Computed values

We ran SCAN on Ti₃InN (titanium indium nitride) (Pmmm, no. 47) and found that its formation energy is -1.05 eV per atom. When Br₃Cs₅FH (Cm, no. 8) is calculated with r2SCAN+SOC, the formation energy is -1.86 eV per atom. We ran DFT (r2SCAN) on K2PCl5 (I4mm) and found that its formation energy is -1.46 eV per atom. We ran optB88-vdW on AlInNi₂Pd₂Ti₂ (P-4m2, no. 115) (remark: doubtful: it includes the strain energy of another functional's geometry) and found that its formation energy is -0.55 eV per atom. When PtAuZn (I4mm) is calculated with DFT-PBEsol, the formation energy is -0.29 eV per atom. When CaZn₄Si₃ (calcium zinc silicide) (P4/mmm, no. 123) is calculated with hybrid DFT (HSE06) (remark: doubtful: it includes the strain energy of another functional's geometry), the formation energy is -0.13 eV per atom. When Pb₂CaSnTe₄ (lead calcium tin telluride) (P2/m, no. 10) is calculated with DFT-PBEsol, the formation energy is -0.66 eV per atom. We ran DFT (r2SCAN) on As₂Ga₇N₅ (R3m, no. 160) and found that its formation energy is -0.33 eV per atom. When cadmium thioindate (I4/m, no. 87) is calculated with hybrid DFT (HSE06), the formation energy is -0.63 eV per atom. When Ba3Sr5Sn16 (Pm) is calculated with PET-OMAD-S (machine-learned potential), the formation energy is -0.54 eV per atom. When ClH₂LuS₂ (P2₁/m, no. 11) is calculated with hybrid DFT (HSE06), the formation energy is -1.23 eV per atom. When HgAl2Se4 (P-42m) is calculated with DFT-PBEsol, the formation energy is -0.65 eV per atom. We ran DFT (LDA) on monoclinic aluminum orthoniobate (remark: doubtful: it includes the strain energy of another functional's geometry) and found that its formation energy is -3.15 eV per atom. When MgAg₂ZrSe₄ (magnesium silver zirconium selenide) (I-42m, no. 121) is calculated with LAK (remark: doubtful: it includes the strain energy of another functional's geometry), the formation energy is -0.93 eV per atom. When Ni₅SbTe₂ (I4/mmm, no. 139) is calculated with rVV10, the formation energy is -0.13 eV per atom. When the Zn-Al compound Zn₂Al (I4/mmm, no. 139) is calculated with RPA@r2SCAN, the formation energy is 0.07 eV per atom.